| formula | system | functional | remark | energy relative to the average O site, charge +1 [eV] |
|---|---|---|---|---|
| H_i in amorphous InGaZnO4 generated with a cooling rate of 270 K/ps | site-averaged, O coordinated to 3 Ga | r2SCAN | a learned potential made the glass; not checked against measurements | 0.19 |